Calculations on the gas-phase dissociation tBu-dad → (CH3)3CNCH + (CH3)3CNCH (parent molecule: 1,4-di-tert-butyl-1,4-diazabutadiene) with B2GP-PLYP-D3(BJ)//ωB97X-D3(BJ) (remark: not checked against measurements) yield a bond dissociation energy at 0 K of 3.72 eV.

Calculations on the gas-phase dissociation Pd(allyl)F → Pd(allyl) + F with PBE0-D3(BJ)//ωB97X-D3(BJ) (remark: not checked against measurements) yield a bond dissociation energy at 0 K of 4.33 eV.

With ωB97M-V//ωB97X-D3(BJ), we obtain for the gas-phase dissociation AlH(nBu) → AlH + nBu (remark: not checked against measurements) a bond dissociation energy at 0 K of 1.64 eV.

With ωB97M-V//ωB97X-D3(BJ), we obtain for cleavage of the IrCl2(NH2)–Cl bond in gas-phase IrCl3(NH2) (remark: not checked against measurements) a bond dissociation energy at 0 K of 2.34 eV.

With ωB97M-V//ωB97X-D3(BJ), we obtain for the gas-phase dissociation MoCp(CO)3 → Mo(CO)3 + Cp (remark: not checked against measurements) a bond dissociation energy at 0 K of 4.05 eV.

With r²SCAN-D4//ωB97X-D3(BJ), we obtain for cleavage of the SiOF–OH bond in gas-phase SiOF(OH) (remark: not checked against measurements) a bond dissociation energy at 0 K of 5.11 eV.

Calculations on cleavage of the ScClBr–Cl bond in gas-phase ScCl2Br with r²SCAN-D4//ωB97X-D3(BJ) (remark: not checked against measurements) yield a bond dissociation energy at 0 K of 5.25 eV.

Calculations on the gas-phase dissociation IrH(PF3)2 → Ir(PF3)2 + H with r²SCAN-D4//ωB97X-D3(BJ) (remark: not checked against measurements) yield a bond dissociation energy at 0 K of 3.18 eV.

Calculations on the gas-phase dissociation Ir(iPr-amd)(CO)2 → Ir(CO)2 + iPr-amd (iPr-amd: N,N'-diisopropylacetamidinato) with PBE0-D3(BJ)//ωB97X-D3(BJ) (remark: not checked against measurements) yield a bond dissociation energy at 0 K of 4.50 eV.

With ωB97M-V//ωB97X-D3(BJ), we obtain for the gas-phase dissociation SnH2Me2 → SnHMe2 + H (remark: not checked against measurements) a bond dissociation energy at 0 K of 3.24 eV.

With ωB97M-V//ωB97X-D3(BJ), we obtain for the gas-phase dissociation PH2(iPr) → PH(iPr) + H (remark: not checked against measurements) a bond dissociation energy at 0 K of 3.46 eV.

With r²SCAN-D4//ωB97X-D3(BJ), we obtain for cleavage of the GeCl(NH2)–NH2 bond in gas-phase GeCl(NH2)2 (remark: not checked against measurements) a bond dissociation energy at 0 K of 1.46 eV.

Calculations on the gas-phase dissociation GeCpMe3 → GeCpMe2 + CH3 with B2GP-PLYP-D3(BJ)//ωB97X-D3(BJ) (remark: not checked against measurements) yield a bond dissociation energy at 0 K of 3.37 eV.

With B2GP-PLYP-D3(BJ)//ωB97X-D3(BJ), we obtain for cleavage of the TiF2–OH bond in gas-phase TiF2(OH) (remark: not checked against measurements) a bond dissociation energy at 0 K of 5.18 eV.

With ωB97M-V//ωB97X-D3(BJ), we obtain for cleavage of the SnCl2–AsH3 bond in gas-phase SnCl2(AsH3) (remark: not checked against measurements) a bond dissociation energy at 0 K of 0.31 eV.

Calculations on cleavage of the ZnCl–Br bond in gas-phase ZnClBr with B2GP-PLYP-D3(BJ)//ωB97X-D3(BJ) (remark: not checked against measurements) yield a bond dissociation energy at 0 K of 3.80 eV.

With PBE0-D3(BJ)//ωB97X-D3(BJ), we obtain for the gas-phase dissociation SiF3(NHMe) → SiF3 + NHMe (remark: not checked against measurements) a bond dissociation energy at 0 K of 4.59 eV.

With r²SCAN-D4//ωB97X-D3(BJ), we obtain for the gas-phase dissociation Zn(OEt)2 → Zn(OEt) + OEt (remark: not checked against measurements; a structure keeps a stray imaginary mode) a bond dissociation energy at 0 K of 3.34 eV.

Calculations on cleavage of the SiCl3CH2SiCl2–Cl bond in gas-phase CH2(SiCl3)2 (parent molecule: bis(trichlorosilyl)methane) with PBE0-D3(BJ)//ωB97X-D3(BJ) (remark: not checked against measurements) yield a bond dissociation energy at 0 K of 4.65 eV.

Calculations on the gas-phase dissociation Mo(EtCp)(CO)(NO) → Mo(EtCp)(NO) + CO with B2GP-PLYP-D3(BJ)//ωB97X-D3(BJ) (remark: not checked against measurements; the double hybrid and the other functionals disagree; a ground state's spin is unsure; spin-contaminated) yield a bond dissociation energy at 0 K of 3.19 eV.

With B2GP-PLYP-D3(BJ)//ωB97X-D3(BJ), we obtain for the gas-phase dissociation SiH3(hmds) → SiH3 + hmds (hmds: bis(trimethylsilyl)amido) (remark: not checked against measurements) a bond dissociation energy at 0 K of 4.63 eV.

Calculations on the gas-phase dissociation InBr3(SMe2) → InBr3 + Me2S with B2GP-PLYP-D3(BJ)//ωB97X-D3(BJ) (remark: not checked against measurements) yield a bond dissociation energy at 0 K of 1.17 eV.

With PBE0-D3(BJ)//ωB97X-D3(BJ), we obtain for cleavage of the NO–O bond in gas-phase NO2 (remark: not checked against measurements) a bond dissociation energy at 0 K of 3.37 eV.

Calculations on cleavage of the HfF2(OH)–OH bond in gas-phase HfF2(OH)2 with ωB97M-V//ωB97X-D3(BJ) (remark: not checked against measurements) yield a bond dissociation energy at 0 K of 5.76 eV.

With PBE0-D3(BJ)//ωB97X-D3(BJ), we obtain for the dissociation of gaseous W(C6H6) into W and C6H6 (remark: not checked against measurements; a ground state's spin is unsure) a bond dissociation energy at 0 K of 1.94 eV.

Calculations on the gas-phase dissociation MgH(tBu) → Mg(tBu) + H with PBE0-D3(BJ)//ωB97X-D3(BJ) (remark: not checked against measurements) yield a bond dissociation energy at 0 K of 2.64 eV.

With B2GP-PLYP-D3(BJ)//ωB97X-D3(BJ), we obtain for the gas-phase dissociation InMe2(dmp) → InMe2 + dmp (dmp: 3-dimethylaminopropyl) (remark: not checked against measurements) a bond dissociation energy at 0 K of 3.28 eV.

With r²SCAN-D4//ωB97X-D3(BJ), we obtain for the gas-phase dissociation MoCl5(SMe2) → MoCl4(SMe2) + Cl (remark: not checked against measurements) a bond dissociation energy at 0 K of 2.00 eV.

Calculations on the gas-phase dissociation ZnCl(OEt) → ZnCl + OEt with r²SCAN-D4//ωB97X-D3(BJ) (remark: not checked against measurements; a structure keeps a stray imaginary mode) yield a bond dissociation energy at 0 K of 3.31 eV.

Calculations on the gas-phase dissociation InOBr → InBr + O with ωB97M-V//ωB97X-D3(BJ) (remark: not checked against measurements) yield a bond dissociation energy at 0 K of 2.12 eV.

With r²SCAN-D4//ωB97X-D3(BJ), we obtain for the gas-phase dissociation GeClI3 → GeI3 + Cl (remark: not checked against measurements) a bond dissociation energy at 0 K of 3.39 eV.

With r²SCAN-D4//ωB97X-D3(BJ), we obtain for the gas-phase dissociation Ru(PhEt)(dmbd) → Ru(dmbd) + PhEt (PhEt: ethylbenzene, dmbd: 2,3-dimethylbutadiene) (remark: not checked against measurements) a bond dissociation energy at 0 K of 3.18 eV.